DFT results

compound	space group	system	method	remark	result
ordered Ba$_{0.5}$Ca$_{0.5}$Te$_{2}$	No. 125	nitrogen atom occupying a tellurium lattice site, in the growth that favours it most	r2SCAN+rVV10 with HSE06 band edges	-	ΔE$_{f}$(q = 0) with the Fermi energy at the VBM 4.00 eV; ΔE$_{f}$(q = -1) with the Fermi energy at the VBM 4.03 eV
yttrium aluminum carbide (Y$_{5}$Al$_{3}$C$_{4}$)	No. 127	(110)-oriented surface, outermost layer half a layer of Al, subsurface Al	r²SCAN	-	surface energy 1.37 J/m2
monoclinic zirconia	-	pair made of a magnesium atom occupying a zirconium lattice site and an yttrium atom occupying a zirconium lattice site	HSE06	the host may rearrange around Mg_Zr–Y_Zr(+2)	total magnetization for charge state q = +2 3 Bohr magnetons
Ba$_{2}$Zn$_{2}$O$_{2}$TeSe (10$\bar{1}$0)	No. 156	outermost layer half a layer of Zn$_{2}$O$_{2}$, subsurface BaTe, from the bulk band edges	r²SCAN	-	ionization potential (IP) 4.30 eV
Nb$_{5}$Si$_{3}$B	No. 193	neutral niobium monovacancy, site 4d at 1/3 2/3 0, Nb-rich	r²SCAN	-	unrelaxed defect formation energy 2.65 eV; change in total magnetic moment 0.0 Bohr magnetons
ordered Ga$_{0.75}$Al$_{0.25}$N	No. 215	aluminum monovacancy, in the growth that favours it most	r2SCAN with HSE06 band edges	-	formation energy for E$_{F}$ in the middle of the band gap 7.64 eV
Mn7Pd9	I4/mmm	dilute Cu solute	r²SCAN	it replaces Pd	ΔH$_{soln}$ (at solute saturation) -0.21 eV; relaxation volume ΔV$_{rel}$ -4.0 Å³ per solute atom
lithium scandate (LiScO$_{2}$)	No. 141	oxygen self-interstitial, in the growth that favours it most	r2SCAN with HSE06 band edges	further charges may be stable	formation energy for E$_{F}$ in the middle of the band gap 2.50 eV